DFT results

Compound	System	Method	Remark	Result
tin at the coincidence-lattice interface of rhodium (111) with the tantalum-terminated (0001) face of WC-type TaN	substituting for Rh 3.3 Å from the interface plane, one solute atom per 1.00 nm², matched at 16:13 surface cells, rotated by 13.9°, TaN strained by 1.5% and 1.5%	DFT (r2SCAN)	not checked against measurements; an idealized interface, with no sites tried inside the TaN	segregation energy from a substitutional site in bulk Rh (negative if bound) -0.25 eV
Rh (fcc) sigma-3 (112)[1-10] symmetric tilt grain boundary containing Co	substituting for Rh 1.4 Å from the boundary plane, one solute atom per 0.71 nm²	DFT (r2SCAN)	this method missed its lab check	segregation energy from a substitutional site in bulk Rh (negative if bound) -0.12 eV
Ti at the coincidence interface of Rh(111) with bcc Ta(110)	one solute atom per 0.75 nm², matched at 6:5 surface cells, rotated by 19.5°, Ta strained by -0.4% and -2.4%	DFT (PBEsol)	not checked against measurements; an idealized interface, with no sites tried inside the Ta	segregation energy from a substitutional site in bulk Rh (negative if bound) (most stable site) 0.02 eV
W impurity at the coincidence-matched Rh(111)/bilayer-graphene heterointerface	one solute atom per 0.81 nm², matched at 13:16 surface cells, rotated by 13.9°, graphene strained by -1.6% and -1.6%	r²SCAN+rVV10	not checked against measurements; an idealized interface, with no sites tried inside the graphene	segregation energy from a substitutional site in bulk Rh (negative if bound) (most stable site) -0.42 eV
Ni-segregated Rh(111)/Ti(0001) coincidence interface	one solute atom per 1.00 nm², matched at 16:13 surface cells, rotated by 13.9°, Ti strained by 1.6% and 1.6%	DFT (r2SCAN)	not checked against measurements; an idealized interface, with no sites tried inside the Ti; a lower structure may exist	segregation energy from a substitutional site in bulk Rh (negative if bound) (most stable site) -0.15 eV
interfacial Ni at coincident Rh(111)/w-AlN(000-1) (N-terminated)	one solute atom per 0.75 nm², matched at 4:3 surface cells, rotated by 30°, AlN strained by -0.1% and -0.1%	DFT (PBEsol)	not checked against measurements; an idealized interface, with no sites tried inside the AlN	segregation energy from a substitutional site in bulk Rh (negative if bound) (most stable site) -0.34 eV
Mn at the Rh(111)/TiN(001) coincidence interface	one solute atom per 1.00 nm², matched at 16:11 surface cells, rotated by 4.3°, TiN strained by 2.4% and -0.8%	DFT (PBEsol)	not checked against measurements; an idealized interface, with no sites tried inside the TiN	segregation energy from a substitutional site in bulk Rh (negative if bound) (most stable site) -0.04 eV